Pb2AuI7 (space group P-1), neutral Pb vacancy, 30-atom cell, from the pure elements
functional: SOGGA
remark: doubtful: it includes the strain energy of another functional's geometry
ΔEf: 2.82 eV

Zr7C2N5 (space group P-1, triclinic), neutral vacancy on the Zr sublattice (next to 6 N), 28-atom cell, μi = μi(pure element)
functional: DFT-r2SCAN
ΔEf: 3.17 eV